{"compound": "β-Ga₂O₃", "system": "Ca replacing Ga, octahedral Ga position, defect charge -1, N_defect = 1 x 10^20 cm^-3, carrier scattering of phonons omitted", "method": "PBEsol (partly with r²SCAN force constants) + T-matrix and Boltzmann transport", "remark": "the same calculation in r2SCAN missed its lab check on dopants that give free carriers; the defect's scattering is probably a little low; the longest shear waves are probably too slow", "average inverse phonon lifetime due to defects at 1 THz [ns⁻¹]": 0.30}
{"compound": "4H-SiC", "system": "Na replacing Si, 4H phase, k-type Si position, uncharged, 3 unpaired e⁻, defect conc. 1E20/cm3", "method": "r²SCAN + T-matrix and Boltzmann transport", "remark": "this method missed its lab check; leaves out scattering by the defect's spin or reorientation; the change in the bonds probably reaches beyond the atoms calculated", "average inverse phonon lifetime due to defects at 2 THz [ns⁻¹]": 0.73, "average inverse phonon lifetime due to defects at 3 THz [ns⁻¹]": 4.7, "average inverse phonon lifetime due to defects at 4 THz [ns⁻¹]": 30, "average inverse phonon lifetime due to defects at 6 THz [ns⁻¹]": 220, "average inverse phonon lifetime due to defects at 8 THz [ns⁻¹]": 120, "average inverse phonon lifetime due to defects at 12 THz [ns⁻¹]": 110}
{"compound": "wurtzite ZnO", "space_group": "P63mc", "system": "interstitial Cu, charge +1, no free-carrier scattering, 1e20 defects/cm³", "method": "HSE06 (partly with r²SCAN force constants) + T-matrix and Boltzmann transport", "remark": "the same calculation in r2SCAN missed its lab check on dopants that give free carriers; the defect's scattering is probably a little low", "average inverse phonon lifetime due to defects at 1.5 THz [ns⁻¹]": 4.4, "average inverse phonon lifetime due to defects at 2 THz [ns⁻¹]": 69, "average inverse phonon lifetime due to defects at 3 THz [ns⁻¹]": 75, "average inverse phonon lifetime due to defects at 4 THz [ns⁻¹]": 68}
{"compound": "ZnInGaO₄ (zinc indium gallium oxide)", "space_group": "R3m", "system": "Sc replacing Ga, ordered structure, neutral charge state, defect concentration 1×10²⁰ cm⁻³", "method": "r²SCAN + T-matrix and Boltzmann transport", "remark": "this method missed its lab check; the real, disordered material conducts heat much less well", "average inverse phonon lifetime due to defects at 0.5 THz [ns⁻¹]": 0.0020, "average inverse phonon lifetime due to defects at 1 THz [ns⁻¹]": 0.031, "average inverse phonon lifetime due to defects at 1.5 THz [ns⁻¹]": 0.16, "average inverse phonon lifetime due to defects at 2 THz [ns⁻¹]": 0.59, "average inverse phonon lifetime due to defects at 3 THz [ns⁻¹]": 10, "average inverse phonon lifetime due to defects at 4 THz [ns⁻¹]": 5.4}